{"compound": "glassy Si2N2O", "system": "reaction Si-N + H2S → Si-SH + H-N of one molecule with one Si-N bond, one representative 1.75 Å bond, attacked Si coordinated by 1 O and 3 N, leaving N by 3 Si at 87° and 134° to that bond", "method": "transition-state theory on r²SCAN+rVV10", "remark": "not checked against measurements; a learned potential made the glass; the attacked bond doesn't fully break; no tunnelling or back reaction", "log₁₀(k_0/s⁻¹) at 25 °C, with the zero-point term absorbed into the prefactor k_0": 13.3, "log10 rate coefficient (s⁻¹, molecule already at the bond, 400 °C)": -15.2, "reaction rate per bond at 400 °C in equilibrium with a gas reservoir at 1 bar (log10 of the value in s⁻¹)": -24.1, "log₁₀(k_0/s⁻¹) at 400 °C, with the zero-point term absorbed into the prefactor k_0": 12.7, "log10 rate coefficient (s⁻¹, molecule already at the bond, 900 °C)": -3.5, "reaction rate per bond at 900 °C in equilibrium with a gas reservoir at 1 bar (log10 of the value in s⁻¹)": -11.8}
{"compound": "glassy TeO2", "system": "reaction Te-O + HF → Te-F + H-O of one molecule with one Te-O bond, one site chosen for a low-lying TS, d(Te–O) = 1.89 Å, ∠Te–O–Te = 107°, 4 O on the attacked Te, 2 Te on the leaving O", "method": "transition-state theory on r²SCAN+rVV10", "remark": "not checked against measurements; a learned potential made the glass; the highest of 3 saddles; rough, as the saddle's unstable mode wasn't resolved; no tunnelling or back reaction", "log₁₀(k_0/s⁻¹) at 25 °C, with the zero-point term absorbed into the prefactor k_0": 12.8, "log10 rate coefficient (s⁻¹, molecule already at the bond, 400 °C)": 8.6, "reaction rate per bond at 400 °C in equilibrium with a gas reservoir at 1 bar (log10 of the value in s⁻¹)": 7.3, "log₁₀(k_0/s⁻¹) at 400 °C, with the zero-point term absorbed into the prefactor k_0": 12.8, "log10 rate coefficient (s⁻¹, molecule already at the bond, 900 °C)": 10.4, "reaction rate per bond at 900 °C in equilibrium with a gas reservoir at 1 bar (log10 of the value in s⁻¹)": 6.5}